Calculated properties

Compound	System	Method	Remark	High-temperature end of the ALD window for a scan from 50 to 400 °C [°C]
thermal ALD cycle RhCp(CO)2/purge/H₂O/purge for Rh growth on Rh(211)	doses: 10 Pa for 2 s then 100 Pa for 10 s, with 5 s purges	a mean-field microkinetic model on optB88-vdW//rev-vdW-DF2 (worse than guessing on published processes)	this model missed its lab check; every site acts as a step edge in the model; the precursor already loosens a ligand as it lands; the model has no sink for the precursor's carbon, so any that stays limits growth; no sign that the precursor is stable	400
thermal ALD of Ru on Ru(0001) using sequential pulses of Ru(acac)3, HI and H₂	doses: 10 Pa for 2 s then 100 Pa for 10 s then 100 Pa for 10 s, with 5 s purges, acac: acetylacetonate	a mean-field microkinetic model on r2SCAN+rVV10//rev-vdW-DF2 (worse than guessing on published processes)	this model missed its lab check; the model has no sink for the precursor's carbon, so any that stays limits growth; no sign that the precursor is stable	400
Ir deposition on an Ir(111) substrate by thermal ALD with sequential exposures to IrCl(CO)₃ and then N₂O	doses: 10 Pa for 2 s then 100 Pa for 10 s, with 5 s purges	a mean-field microkinetic model on rev-vdW-DF2 (worse than guessing on published processes)	this model missed its lab check; the model has no sink for the precursor's carbon, so any that stays limits growth; no sign that the precursor is stable; rests on which adsorbates are assumed to crowd each other; by-products leave only because the model's crowding weakens their binding; near this end, growth may be false, as it's under a layer whose volatility is assumed	225
thermal atomic layer deposition of NiSi₂ from sequential pulses of allyl(cyclopentadienyl)nickel(II) and Si₃H₈ on the Si-terminated NiSi₂(111) surface	doses: 10 Pa for 2 s then 100 Pa for 10 s, with 5 s purges	a mean-field microkinetic model on optB88-vdW//rev-vdW-DF2 (worse than guessing on published processes)	this model missed its lab check; growth from the precursor alone may be false; the model has no sink for the precursor's carbon, so any that stays limits growth; no sign that the precursor is stable; a dose's limit may be the assumed depth at some temperatures	400